Relaxed structures from a DFT study of these cases:
- bulk wurtzite AlN; stress-free
- bulk rock-salt TaC; stress-free
- a shorted capacitor of wurtzite AlN (0001) between TaC(110) electrodes; 8 cation planes thick, rock-salt TaC strained to fit the film, abrupt single-domain model

They can include metastable forms, forms that only their symmetry keeps from distorting, and reference structures, such as a clean host or a free molecule. Many lattices were held, and may come from another functional. Learned potentials proposed many of the starting structures, and made any amorphous part.

A periodic stack of film and electrode (80 Al, 36 C, 80 N and 36 Ta atoms), relaxed in r2SCAN+rVV10 with its third lattice vector free:
232
Lattice="0 5.3705 0 -15.5034 0 0 -0.4219 -1.8966 30.061" pbc="T T T"
Al -10.893 2.692 0.037
Al -0.011 5.174 0.024
Al -6.16 0.038 0.113
Al -1.553 2.538 0.15
Al -12.442 5.31 0.067
N -9.306 -0.031 1.761
N -14.05 2.55 1.847
N -7.755 2.622 1.844
N -4.688 2.617 1.84
N -3.146 -0.09 1.879
N -12.435 -0.02 1.946
N -6.227 -0.012 1.941
N -10.842 2.634 1.921
N -0.039 5.234 1.901
N -1.568 2.562 1.987
Al -12.462 3.497 2.355
Al -6.22 3.521 2.449
Al -9.306 3.552 2.422
Al -14.003 0.809 2.504
Al -10.855 0.844 2.454
Al -1.584 0.762 2.516
Al -7.805 0.859 2.472
Al -4.657 0.857 2.497
Al -15.52 3.46 2.529
Al -3.143 3.49 2.469
N -12.445 3.497 4.313
N -9.312 3.535 4.333
N -13.998 0.812 4.39
N -10.863 0.821 4.354
N -7.785 0.839 4.359
N -4.669 0.831 4.381
N -1.582 0.794 4.396
N -15.531 3.494 4.405
N -6.223 3.517 4.35
N -3.135 3.5 4.369
Al -12.424 -0.087 4.916
Al -6.232 -0.063 4.944
Al -10.88 2.626 4.902
Al -7.78 2.631 4.942
Al -15.53 -0.089 4.988
Al -9.327 -0.063 4.955
Al -3.134 -0.087 4.975
Al -13.967 2.605 4.959
Al -4.683 2.619 4.966
Al -1.584 2.596 4.964
N -12.425 -0.077 6.828
N -9.323 -0.068 6.847
N -6.23 -0.069 6.843
N -10.875 2.619 6.82
N -7.776 2.618 6.839
N -15.533 -0.081 6.875
N -3.132 -0.08 6.864
N -13.975 2.608 6.854
N -4.681 2.614 6.858
N -1.583 2.604 6.861
Al -13.972 0.816 7.431
Al -10.881 0.827 7.415
Al -7.777 0.829 7.433
Al -4.68 0.822 7.441
Al -15.529 3.495 7.444
Al -12.425 3.509 7.425
Al -9.329 3.51 7.422
Al -6.231 3.512 7.437
Al -1.581 0.815 7.452
Al -3.128 3.503 7.452
N -13.978 0.82 9.328
N -10.879 0.824 9.319
N -7.774 0.829 9.333
N -4.676 0.822 9.336
N -1.581 0.816 9.347
N -15.531 3.498 9.339
N -12.431 3.509 9.326
N -9.324 3.511 9.32
N -6.227 3.511 9.333
N -3.127 3.504 9.347
Al -15.526 -0.079 9.916
Al -12.431 -0.071 9.913
Al -9.327 -0.07 9.908
Al -6.224 -0.07 9.92
Al -3.13 -0.077 9.937
Al -13.979 2.606 9.922
Al -10.876 2.617 9.898
Al -7.777 2.62 9.921
Al -4.679 2.61 9.926
Al -1.577 2.606 9.933
N -15.524 -0.082 11.807
N -12.434 -0.07 11.813
N -9.324 -0.067 11.81
N -6.219 -0.07 11.813
N -3.131 -0.083 11.839
N -13.982 2.602 11.826
N -10.873 2.623 11.787
N -7.772 2.626 11.823
N -4.677 2.605 11.819
N -1.575 2.599 11.828
Al -13.99 0.81 12.42
Al -10.881 0.839 12.371
Al -7.765 0.828 12.387
Al -4.68 0.823 12.424
Al -1.563 0.803 12.407
Al -15.533 3.509 12.409
Al -12.424 3.503 12.383
Al -9.334 3.51 12.399
Al -6.21 3.517 12.407
Al -3.127 3.489 12.416
N -13.997 0.805 14.335
N -7.757 0.838 14.278
N -4.685 0.825 14.33
N -1.557 0.781 14.296
N -10.884 0.85 14.253
N -15.547 3.511 14.303
N -12.425 3.499 14.271
N -9.34 3.513 14.311
N -6.191 3.529 14.307
N -3.127 3.471 14.31
Al -12.403 -0.082 14.84
Al -9.333 -0.033 14.816
Al -7.746 2.639 14.848
Al -6.236 -0.065 14.922
Al -3.117 -0.096 14.86
Al -13.99 2.629 14.852
Al -10.904 2.61 14.916
Al -4.671 2.608 14.94
Al -1.568 2.561 14.884
Al -15.544 -0.101 14.978
N -12.362 -0.082 16.704
N -3.134 -0.127 16.713
N -9.327 0.011 16.677
N -1.568 2.488 16.749
N -14.001 2.651 16.714
N -7.71 2.686 16.713
N -6.261 -0.047 16.87
N -10.913 2.621 16.87
N -4.66 2.591 16.905
N -15.516 -0.123 16.985
Al -13.851 0.883 17.242
Al -9.28 3.569 17.229
Al -7.855 0.941 17.324
Al -3.035 3.488 17.344
Al -4.636 0.744 17.361
Al -12.541 3.585 17.426
Al -10.856 0.762 17.452
Al -15.557 3.335 17.499
Al -1.668 0.766 17.597
Al -6.215 3.534 17.578
C -10.675 0.364 19.507
C -2.861 0.434 19.466
C -8.09 2.144 19.523
C -0.312 2.214 19.476
C -13.207 3.919 19.475
C -5.529 3.958 19.534
Ta -14.579 0.383 19.746
Ta -6.731 0.388 19.746
Ta -4.193 2.215 19.686
Ta -11.965 2.109 19.776
Ta -1.669 3.983 19.807
Ta -9.339 3.946 19.869
Ta -11.935 -0.562 21.118
Ta -4.193 -0.471 21.117
Ta -9.364 1.279 21.147
Ta -6.771 3.047 21.144
Ta -14.548 3.081 21.117
C -8.033 -0.495 21.193
C -0.325 -0.51 21.182
C -13.269 1.245 21.155
C -5.475 1.294 21.166
Ta -1.623 1.289 21.153
C -10.68 3.035 21.202
C -2.928 3.075 21.188
Ta -1.599 -1.388 22.736
Ta -14.539 0.351 22.72
Ta -6.773 0.371 22.735
Ta -11.972 2.136 22.706
Ta -4.214 2.206 22.719
Ta -9.368 -1.416 22.753
C -5.486 -1.405 22.77
C -10.663 0.361 22.777
C -2.9 0.418 22.778
C -15.819 2.179 22.759
C -8.069 2.168 22.782
C -13.259 3.929 22.758
C -15.824 -0.515 24.289
C -8.071 -0.524 24.31
C -13.272 1.228 24.309
C -10.652 3.043 24.302
C -2.871 3.11 24.346
Ta -11.978 -0.576 24.351
Ta -4.18 -0.449 24.352
Ta -9.358 1.275 24.355
C -5.495 1.298 24.351
Ta -1.608 1.299 24.387
Ta -14.567 3.031 24.408
Ta -6.782 3.057 24.417
C -13.25 -1.458 25.944
Ta -1.51 -1.385 25.944
C -10.685 0.333 25.926
Ta -14.53 0.376 25.886
C -2.922 0.436 25.891
Ta -11.953 2.129 25.944
Ta -9.358 -1.404 25.992
C -5.532 -1.394 26.011
Ta -6.822 0.373 25.978
C -8.074 2.177 25.95
Ta -4.169 2.295 25.999
C -15.81 2.155 26.098
C -13.247 1.18 27.317
Ta -9.393 1.297 27.34
C -5.475 1.298 27.323
C -10.66 3.039 27.285
Ta -11.951 -0.604 27.411
Ta -4.276 -0.366 27.408
C -2.869 3.222 27.433
Ta -1.744 1.276 27.463
Ta -14.354 2.93 27.51
Ta -6.802 2.944 27.526
C -8.227 -0.476 27.81
C -2.239 -1.017 28.142
N -8.095 -1.053 29.226
N -0.509 1.522 29.323
N -14.44 -1.229 29.367
N -5.07 -1.064 29.362
N -11.397 -0.963 29.472
N -3.433 1.49 29.539
N -9.722 1.588 29.474
N -6.657 1.805 29.539
N -1.969 -1.151 29.579
N -12.909 1.642 29.793
Al -9.806 3.431 29.85
Al -14.421 0.614 29.94
Al -8.142 0.798 30.004
Al -5.105 0.789 29.952
Al -3.562 3.288 30.027
